We ran r2SCAN+rVV10 on (Mg, W) co-doped layered hexagonal AlN with 6.25% Mg and 2.08% W on the cation sites, layers held flat (relaxed lattice parameters and positions (zero stress), one Al$_{44}$Mg$_{3}$WN$_{48}$ SQS, no configurational averaging) and found that its Q$_{Bader}$(Al), mean is 2.53 e, its Q$_{Bader}$(Mg), mean is 1.71 e, its Q$_{Bader}$(W), mean is 2.57 e and its Q$_{Bader}$(N), mean is -2.48 e.
We ran rev-vdW-DF2 on Mo(CH$_{2}$CHCH$_{2}$)$_{4}$* + H* → Mo(CH$_{2}$CHCH$_{2}$)$_{3}$* + CH$_{3}$CHCH$_{2}$* on Mo(110) predosed to 11.4 H per nm² (1.75 nm² surface supercell) (remark: the barrier may be too high, as the path starts above the reactants' lowest state; an earlier saddle may be higher) and found that its Mo–C distance in the transition state, breaking bond is 3.31 Å, its transition-state C–H distance for the bond being formed is 1.51 Å, its rigid-slab imaginary frequency at the first-order saddle point, given as a positive number is 1054 cm^-1, its transition-state net Bader charge of the adsorbate is -1.31 e and its change in forward activation energy on including zero-point energy is 0.05 eV.
We ran harmonic transition-state theory on r2SCAN+rVV10//rev-vdW-DF2 on O$_{3}$* → O$_{2}$* + O* on Ir(111) precovered with 1.9 hfac nm⁻² (1.61 nm² cell, hfac: hexafluoroacetylacetonate) (remark: the same calculation in rev-vdW-DF2 missed its lab check on clean surfaces' barriers; the layer rearranges into a higher form than its reference, and a lower one may exist; an adsorbed state may be short-lived; it may split as it lands; no saddle, as the path falls straight to the products) and found that its lg(k$_{fwd}$/s⁻¹) at 200 °C is 10.9, its lg(k$_{fwd}$/s⁻¹) at 300 °C is 11.1 and its lg(k$_{fwd}$/s⁻¹) at 400 °C is 11.2.
We ran r²SCAN on Pt on Zr's site in ZrB2 (P6/mmm) (rich limits set by the pure elements or spontaneous vacancies, ignoring other compounds) (remark: not checked against measurements; may not be converged with the cell's size) and found that its dissolution energy of Pt from bulk Pt (Zr-rich) is 5.56 eV and its dissolution energy of Pt from bulk Pt (B-rich) is 2.36 eV.
We ran r2SCAN with HSE06 band edges on interstitial Co in hexagonal La2O3 (P-3m1) (remark: a lower state may be missing; less sure for a partly filled d or f shell; r2SCAN misplaces the host's 4f levels; an unsure finite-size correction; the host's gap may be too narrow) and found that its charge-state transition level (+4/+3) referenced to the VBM is 0.73 eV and its charge-state transition level (+4/+3) under the CBM is 4.55 eV.
When B on Ga's site next to Li on Ga's site in wurtzite GaN (P63mc) (net spin 1 μB at charge +1 and 0 μB at charge 0, in a metastable form at charge +1) is calculated with HISS (remark: the same atoms are lower as another defect; such values missed their lab check), the relaxation energy in charge state +1, from the equilibrium geometry of charge state 0 is 0.78 eV, the Huang–Rhys factor in charge state +1, starting from the geometry of charge state 0 is 18, the effective phonon energy at charge +1, +1/0 configuration coordinate is 38 meV, the relaxation energy in charge state 0, from the equilibrium geometry of charge state +1 is 0.92 eV, the Huang–Rhys factor in charge state 0, starting from the geometry of charge state +1 is 19 and the effective phonon energy at charge 0, +1/0 configuration coordinate is 46 meV.
We ran r2SCAN + harmonic transition-state theory on a Si dangling bond (backed by three Si, a model of the Pb1 centre) near the interface of model 3 of the SiO$_{2}$/Si(001) interface (1.0 Å into the Si from interface 1, total charge -1, reaction: Si-H → H in one of that atom's back bonds) (remark: one path at one site in one model; a carrier stays in the bands, so the reacting atoms have another charge; only H's modes are counted, with one too many at the saddle; no tunnelling; the same calculation in HSE06 missed its lab check) and found that its deuterium kinetic isotope effect (k$_{H}$/k$_{D}$) on the forward rate constant at 125 °C is 1.2 and its deuterium kinetic isotope effect (k$_{H}$/k$_{D}$) on the forward rate constant at 400 °C is 1.1.
We ran rev-vdW-DF2 on subsurface interstitial H under the W(110) surface (the most weakly bound atom of an adsorbed layer of 10.5 H atoms/nm² (6 per cell), with the others left on the surface, most stable site 2.15 to 4.3 Å deep) and found that its vertical offset of H above the highest atoms of the clean substrate is -3.83 Å, its nearest-neighbor H–W distance is 1.84 Å, its distance from H to its nearest H neighbor in the adlayer is 5.18 Å and its Bader charge on H is -0.51 e.
We ran r2SCAN on r2SCAN+rVV10 geometries on a vacuum-separated Hf$_{0.5}$Zr$_{0.5}$O$_{2}$ (100) slab containing 6 cation planes and constructed from the non-centrosymmetric orthorhombic structure (space group Pca2_1) (polar axis c, Hf and Zr in alternate planes, 1×2 cell, bare, doped with 1 Y for Hf and 1 interstitial H per 51 Å² cell, dopants in the second cation layer at the face with the lower vacuum level before doping) (remark: not checked against measurements; includes a move of the H to the surface) and found that its doping energy with bixbyite Y$_{2}$O$_{3}$ and H$_{2}$O as reservoirs and monoclinic HfO$_{2}$ as product phase is -0.831 eV per Y and its vacuum-level step of the doped film minus that of the undoped film (each as the originally higher-level face minus the other) is 1.49 eV.
When a free-standing wurtzite (P6_3mc) ZnO(0001) slab with 6 cation layers (cell: 2×2, cell area: 36 Å², adsorbates per cell: 4 × (Cl⁻ on positive face + H⁺ on negative face)) is calculated with r2SCAN+rVV10 (remark: not checked against measurements; some molecules are loosely bound and turn easily; sensitive to the arrangement of H; the k-mesh can miss a band edge), the IE (positive polar face) is 7.24 eV, the IE of the P⁻ face is 4.09 eV, the E$_{vac}$ − E$_{CBM}$ at the positive polar face is 5.65 eV, the depth of the conduction band minimum below the vacuum level of the negative polar face is 2.51 eV and the calculated band-gap energy (counting any surface states) is 1.6 eV.
We ran HSE06 ΔSCF on r2SCAN+rVV10 geometries on a C atom (in C12H10Co2O6; bonded to H, C and 2 Co) of reacted dicobalt hexacarbonyl tert-butylacetylene (rearranged) on hydroxylated monoclinic ZrO2(-111), with 4.5 bridging OH per nm² (coverage 0.75 per nm²) (remark: its lab check passed, but had no case like this; other products may be lower) and found that its C 1s binding energy (referenced to the vacuum level of the adsorbate-free surface, calibrated to one measured line) is 289.54 eV.
We ran transition-state theory on RPBE//r2SCAN+rVV10 on the reaction Si3H8(g) → Si2H5* + SiH3* (dissociative adsorption; Si2H5 goes to the Si adatom and SiH3 to the Si rest atom) at an adatom and the nearest rest atom (bare Si and bare Si) on Si(111)-2×2, clean, adatom-terminated (1.54 nm² surface cell) (remark: r2SCAN+rVV10 missed its lab check on barriers) and found that its common logarithm of the reaction rate in s⁻¹ per open site under 1 Torr of reactant gas at 400 °C is -4.3, its common logarithm of the reaction rate in s⁻¹ per open site under 1 Torr of reactant gas at 600 °C is -3.1, its common logarithm of the reaction rate in s⁻¹ per open site under 1 Torr of reactant gas at 800 °C is -2.3 and its common logarithm of the reaction rate in s⁻¹ per open site under 1 Torr of reactant gas at 1000 °C is -1.7.
When the reaction Mo(PF$_{3}$)$_{6}$* → Mo(PF$_{3}$)$_{5}$* + PF$_{3}$* on Si-terminated tetragonal MoSi$_{2}$(112) precovered with 1.2 N(CH$_{3}$)$_{2}$ per nm² (1.65 nm² surface supercell) is calculated with harmonic transition-state theory on rev-vdW-DF2 (remark: this method missed its lab check on clean surfaces' barriers; may be too fast, as any rise to the separated fragments isn't counted), the lg(k$_{fwd}$/s⁻¹) at 200 °C is -0.5, the lg(k$_{fwd}$/s⁻¹) at 300 °C is 1.9, the lg(k$_{fwd}$/s⁻¹) at 400 °C is 3.6 and the log10 γ (reaction probability per gas-phase collision with the surface, no blocking by the layer, 300 °C) is -11.2.
We ran binary-encounter-Bethe (BEB) theory on G0W0 levels//ωB97X-D3(BJ) on gaseous WO2(OEt)2 (name: diethoxodioxotungsten) (remark: not checked against measurements) and found that its total electron-impact ionization cross section at the peak is 22.4 Å² and its electron kinetic energy at the ionisation cross-section peak (E$_{peak}$) is 84 eV.
We ran r2SCAN+rVV10 on the reaction H* + H* → H2(g) (recombinative desorption) at two top atoms that face each other across a trough (Ga-H and P-H) on otherwise clean GaP(110) (1.25 nm² surface cell) (remark: this method missed its lab check on barriers; a state may be no true minimum) and found that its reverse barrier from the adsorbed products is 0.75 eV.
When the band of the O-H stretch of OH bonded to La (one mode per cell) at the reacting site after the step La-O-H* + HfCl4 → La-O-HfCl3* + HCl (earlier: LaCp3 binds at O-H and loses Cp as CpH, then H2O replaces the grafted group's Cp with OH, releasing CpH (twice)) on hydroxylated α-cristobalite SiO$_{2}$(101) (single silanols, 4.9 OH/nm²) (1.6 nm² supercell) is calculated with r2SCAN+rVV10 (remark: such values missed their lab check in r2SCAN+rVV10; the product may have lower forms), the ω$_{harm}$ is 3858 cm^-1, the anharmonic wavenumber estimated from a Morse potential is 3672 cm^-1 and the vibrational wavenumber in the harmonic approximation with hydrogen exchanged for deuterium is 2809 cm^-1.
We ran transition-state theory with Eckart tunneling on ωB97M-V//ωB97X-D3(BJ) on the protolytic elimination of HI from SiH$_{2}$I$_{2}$ + (CH$_{3}$)$_{3}$CNH$_{2}$ to form SiH$_{2}$INHC(CH$_{3}$)$_{3}$ in the gas phase (remark: this method missed its lab check on rates) and found that its log10 k at 100 °C (high-pressure limit, k in cm³ molecule⁻¹ s⁻¹) is -15.6, its log10 k at 200 °C (high-pressure limit, k in cm³ molecule⁻¹ s⁻¹) is -15.6, its log10 k at 300 °C (high-pressure limit, k in cm³ molecule⁻¹ s⁻¹) is -15.6 and its log10 k at 400 °C (high-pressure limit, k in cm³ molecule⁻¹ s⁻¹) is -15.5.
We ran LAK ΔSCF on r2SCAN geometries on a Zn atom (neighbours O at 1.94, 2.00 and 2.01 Å; H at 1.57 Å; nearest metal Zn at 2.85 Å; 1.57 Å from the defect) at an O vacancy with one H 3.6 Å away (charge -1; as H on metal; the missing O was bonded to 2 In and 2 Zn; the metals nearest to the vacant site are In at 1.8 Å, In at 2.1 Å, Zn at 2.3 Å, Zn at 2.4 Å and In at 3.5 Å) in amorphous phase of In-Ga-Zn-O with 1:1:4 cation stoichiometry (remark: not checked against measurements; a learned potential made the glass; it may ionize in a larger cell; metals trap two of the electrons, and in HSE06 such forms are almost never as stable as charge +1; without the cell's charged background, about 0.2 eV higher per unit of positive charge) and found that its ΔBE(Zn 2p) relative to the Zn mean in the defect-free film is 0.02 eV.
When $\mathrm{Os_{Si}}$ in β-Si$_{3}$N$_{4}$ (P6$_{3}$/m) (charge +2, spin 1, about Cs symmetry, nucleus: Si with 4 N at 1.71 to 1.80 Å, 3.26 Å from the atom with the most spin, mean of 2 alike) is calculated with r2SCAN on HSE06 geometries (remark: the ground state is unsure), the ∫(ρ↑ − ρ↓) dV over the atom's Voronoi cell is 0.011 electrons.
When a Ga atom (neighbours O at 1.87, 1.92, 1.94 and 2.09 Å; H at 1.78 Å; nearest metal Ga at 2.91 Å; 1.78 Å from the defect) at an O vacancy holding one H (charge +1; as H on metal; the missing O was bonded to 3 Ga; nearest metals Ga at 1.8 Å, Ga at 2.2 Å, Ga at 2.3 Å, Ga at 3.1 Å and Ga at 3.6 Å) in amorphous Ga2O3 is calculated with r²SCAN (remark: not checked against measurements; a learned potential made the glass; without the cell's charged background, about 0.2 eV higher per unit of positive charge; with the core hole its sign may differ), the Ga 1s XPS binding energy shift (initial-state approximation) referenced to the mean of all Ga sites in the defect-free film is 0.59 eV and the defect-induced initial-state shift in the Ga 1s binding energy of the same atom is 0.48 eV.
When the dissociation step *CCHCHCHCC → *CCHCHCHC + *C on the (111) facet of Pt is calculated with rev-vdW-DF2 (remark: this method missed its lab check), the energy barrier for the surface reaction from the adsorbed initial state is 1.17 eV.
When the bond-breaking step that turns adsorbed Hf(NH$_{3}$)Br$_{4}$ into adsorbed Hf(NH$_{2}$)Br$_{4}$ plus hydrogen adatom on Hf/N-terminated HfN(100) is calculated with harmonic transition-state theory on RPBE//rev-vdW-DF2 (remark: a much lower path may exist), the lg(k$_{fwd}$/s⁻¹) at 200 °C is -4.7, the lg(k$_{fwd}$/s⁻¹) at 300 °C is -1.7, the lg(k$_{fwd}$/s⁻¹) at 400 °C is 0.3 and the lg(k$_{rev}$/s⁻¹) at 300 °C, site-normalised, unit coverages is -8.4.
When Me3SiH on bare Ta(110) (adsorbed as the whole molecule, 0.81 per square nanometre) is calculated with vdW-DF2 (remark: the same calculation in r2SCAN+rVV10 missed its lab check; at best metastable, as a reacted form is lower in r2SCAN+rVV10), the adsorption energy (negative if bound) is -0.52 eV.
When the cleavage of the Si–O bond by aqueous OH⁻ in the Si(OSiH$_{3}$)F$_{2}$-OSiH$_{3}$ cluster model of SiO$_{2}$ (1 extra explicit H2O, 1 M etchant, associative mechanism) is calculated with PBE0-D3(BJ)/SMD//B3LYP-D4 (remark: this method missed its lab check; with so few waters the barrier may be far off), the Gibbs free energy barrier at 25 °C (largest rise from the reactants or any preceding minimum) is 59.1 kJ/mol and the log10 of the Eyring rate constant per bond (s⁻¹) at 25 °C and 1 M etchant is 2.4.
When the protolytic elimination of HCl from TaCl$_{5}$ + PH$_{3}$ to form Ta(PH$_{2}$)Cl$_{4}$ in the gas phase is calculated with CCSD(T)//ωB97X-D3(BJ) (remark: the same calculation in ωB97M-V missed its lab check on activation energies; its basis overbinds saddles with such heavy atoms, so the barrier is probably too low), the H(TS) − H(separated reactants) at 298 K on the singlet (S = 0) surface is 90.2 kJ/mol.
We ran HSE06 on r2SCAN geometries on an H atom (of a hydroxyl; nearest O at 0.989 and 1.72 Å; its O has Zn at 2.04 Å (which has 4 O), Zn at 2.06 Å (4 O), In at 2.47 Å (6 O)) at interstitial H (charge +1; as a hydroxyl; nearest metals Zn at 2.4 Å, Zn at 2.4 Å, Zn at 2.5 Å, In at 2.7 Å and Zn at 2.7 Å) in amorphous oxide of In and Zn in the atomic ratio 1:5 (remark: such values missed their lab check, which had only other elements; a learned potential made the glass) and found that its nuclear quadrupole coupling constant C_Q of ²H is 0.217 MHz and its electric field gradient asymmetry parameter is 0.06.
When an O atom (bonded to 3 In; 3.10 Å from the defect) at an O vacancy (charge +2; the missing O was bonded to 3 In; nearest metals In at 2.5 Å, In at 2.6 Å, In at 2.6 Å, In at 3.4 Å and In at 3.4 Å) in amorphous In-Zn oxide (In:Zn = 5:1) is calculated with r²SCAN (remark: such values missed their lab check; a learned potential made the glass), the ¹⁷O NMR quadrupolar coupling parameter C_Q is 5.94 MHz and the electric field gradient asymmetry parameter is 0.66.
When one impact of a neutral 15 eV Ar atom on clean amorphous Al$_{2}$O$_{3}$ surface (impacting along the normal, with in-plane distances of 0.79 Å from O (0.6 Å below the surface top) and 0.88 Å from Al (1.2 Å below the surface top), at 0 K) is calculated with r2SCAN molecular dynamics (remark: not checked against measurements; one trajectory, not a mean; a learned potential made the glass), the number of slab bonds broken and not re-formed between the remaining atoms after relaxation is 5 and the new-bond count of the slab between retained atoms, after relaxing is 7.
When an O atom (bonded to 3 In and 1 Zn; 2.56 Å from the defect) at an O vacancy with one H 4.1 Å away (charge -1; as H on metal; the missing O was bonded to 3 In and 1 Ga; the metals nearest to the vacant site are In at 1.6 Å, In at 1.7 Å, In at 2.5 Å, In at 3.3 Å and In at 3.4 Å) in amorphous phase of In-Ga-Zn-O with 4:1:1 cation stoichiometry is calculated with r²SCAN (remark: not checked against measurements; a learned potential made the glass; it may ionize in a larger cell; metals trap two of the electrons, and in HSE06 such forms are almost never as stable as charge +1; without the cell's charged background, about 0.2 eV higher per unit of positive charge; with the core hole its sign may differ), the O 1s XPS binding energy shift (initial-state approximation) referenced to the mean of all O sites in the defect-free film is -0.69 eV and the defect-induced initial-state shift in the O 1s binding energy of the same atom is -0.59 eV.
When interstitial O near the Si(001)/HfO$_{2}$ interface (0.5 Å into the amorphous HfO2 from interface 1, the upper (001) face of Si against HfO2, bonded to 1 Hf + 2 Si at charge 0, bonded to 1 Hf + 1 Si at charge -2, Fermi level at the VBM of Si, against O2 molecules) is calculated with r²SCAN (remark: one site in one model; its rebonding leaves an atom further out short of a bond; not converged with the cell's size; not checked against measurements), the defect formation energy in charge state -1 is -0.97 eV.
We ran r²SCAN on Ta-site Mn at a (0001) planar stacking fault (SF) in hexagonal TaSi$_{2}$ (P6$_{2}$22) (R = 1/6[2$\bar{1}$$\bar{1}$0]) and found that its Q$_{Bader}$(Mn), site nearest the fault plane is 0.46 e, its nearest-neighbour distance of Mn at the site closest to the fault plane is 2.569 Å, its Bader charge on Mn in the bulk-like region far from the fault is 0.47 e, its shortest interatomic distance to Mn at a site far from the fault is 2.549 Å and its relaxation volume far from the fault is -4.7 Å^3.
We ran HSE06 on Li on Al's site next to a vacancy of N in wurtzite AlN (P63mc) (charge 0, spin 1/2, about Cs symmetry, nucleus: Al with 3 N at 1.82 to 1.84 Å, 3.45 Å from the atom with the most spin) and found that its aluminum-27 nuclear quadrupole coupling eQV_zz/h is 27.2 MHz, its asymmetry parameter η is 0.09, its ∫(ρ↑ − ρ↓) dV over the atom's Voronoi cell is 0.145 electrons, its atomic s spin population ρ$_{s}$ (PAW sphere) is 0.001 electrons, its PAW-sphere p spin population of the atom is 0.016 electrons and its d-projected spin magnetization within the atom's PAW sphere is 0.006 electrons.